First-principles data

rock-salt indium(III) nitride [Fm-3m, No. 225], started as rocksalt / DFT-PBE / theoretical density: 8.243 g/cm^3 / average nearest-neighbor distance: 2.350 Å / cell parameter a: 4.700 Å / min. NN distance for In: 2.350 Å [expt.: InN (hexagonal, P63mc): density 6.88 g/cm³ (298 K)]
gallium antimonide (GaSb) [I-4m2, No. 119], -2.25% uniaxial strain along [110] / PET-MAD-S 1.6 (machine-learned potential) / wavenumber of the lowest-lying optical phonon at the Brillouin zone centre (negative if imaginary): 75.43 cm^-1
ordered FeGe0.25Si0.75 [R3, No. 146], -1% biaxial strain in the (0001) plane / DFT-PBE / energy relative to the unstrained structure: 3.296 meV/atom / mean in-plane stress σ∥ (positive = tensile): -4.504 GPa
potassium dichloroargentate (KAgCl2) [P4/mmm, No. 123] / DFT-PBEsol / harmonic average of the effective mass of holes over crystal directions: 0.781 mₑ / GH: 11.52 GPa / Young's modulus (Voigt–Reuss–Hill average): 30.96 GPa / C11: 46.90 GPa / C12: 35.23 GPa
InAl5P6 [Cm, No. 8] / revPBE (remark: doubtful) / electron band mass: 0.34 mₑ
rock-salt BaO [Fm-3m] / PET-OMat-S (machine-learned potential) / atomic volume: 22.1 Å³ per atom
Ba2LuCr3O8 [P4/mmm, No. 123] / PBE+U / enthalpy of formation: -2.80 eV/atom
Zr2HfTiO8 [P1], -0.5% biaxial strain in the (100) plane / DFT (LDA) (remark: doubtful) / harmonic average of the effective mass of holes over crystal directions: 2.902 mₑ
Ti3NbCo8 [P-4m2, No. 115], +2% uniaxial strain along [110] / DFT-PBEsol / cell parameter a: 4.677 Å / unit-cell parameter c: 6.528 Å / theoretical density: 8.236 g/cm^3 / average nearest-neighbor distance: 2.433 Å / minimum first-shell coordination distance d_min of Ti: 2.681 Å / first-shell Ti bond distance (max.): 2.869 Å
KRbAu2O4 [Amm2], -3% biaxial strain in the (001) plane, other dimensions held / PBE+rVV10L / theoretical band-gap energy: 1.48 eV
ordered Si2.5Ge0.5C2 [R3m, No. 160], at 4 GPa / GFN1-xTB (tight binding) / atomic volume: 13.2 Å³ per atom
MgCd2ZnO4 [P3m1] / DFT-PBEsol (remark: doubtful: the gap is so narrow that the bands may be crossed or inverted) / theoretical minimum direct band gap: 0.090 eV
Ga2PAs [R3m], on the lattice of In2PAs / DFT-PBEsol (remark: without LO-TO splitting) / highest phonon wavenumber at q = 0 (without LO–TO splitting): 264 cm^-1
IrPd3Si4 [Pm], at 8 GPa / DFT-PBE / cell parameter a: 5.504 Å / b-axis lattice constant: 3.412 Å / unit-cell parameter c: 6.080 Å / theoretical density: 9.072 g/cm^3 / average nearest-neighbor distance: 2.412 Å / mean distance between the iridium site and the 6 closest atoms: 2.447 Å
TiSnS4 [C2/m, No. 12] / MACE-MPA-0 (machine-learned potential) (remark: doubtful: it includes the strain energy of another functional's geometry) / enthalpy of formation: -0.78 eV/atom
Au2ScGaS4 [P-3m1, No. 164] / SevenNet-0 (machine-learned potential) / enthalpy of formation: -0.83 eV/atom
Ga2BiBr [R3m, No. 160] / PBE0@PBE / theoretical minimum direct band gap: 1.592 eV
In3PAsSb [Cm, No. 8] / DFT-PBE / theoretical density: 5.184 g/cm^3 / average nearest-neighbor distance: 2.648 Å / cell parameter a: 14.66 Å / b-axis lattice constant: 4.419 Å / unit-cell parameter c: 6.252 Å / β (conventional cell): 115.2 degrees
Ba2PCl [R-3m, No. 166], +1.5% biaxial strain in the (10-10) plane / HSE06@PBE / theoretical band-gap energy: 1.83 eV
Al2Ge4O11 [P-1, No. 2] / PBE0@PBE / theoretical minimum direct band gap: 4.989 eV
MnCo7 [Cmm2] / PBE+D2 / magnetic moment per atom: 1.75 μ_B/atom
Li2PbSnS5 [P3m1, No. 156] / DFT (LDA) / atomic volume: 19.3 Å³ per atom
AlOCl, sheet / DFT-PBEsol / average nearest-neighbor distance: 2.012 Å / vertical distance between the top and bottom atoms: 5.002 Å / cell parameter a: 3.138 Å / b-axis lattice constant: 3.637 Å / mean distance between the aluminum site and the 6 closest atoms: 2.050 Å
NiCo2Te4 [Fd-3m, No. 227] / DFT-PBE / electronic density of states near the Fermi level (within about 0.4 eV): 0.420 states/eV per atom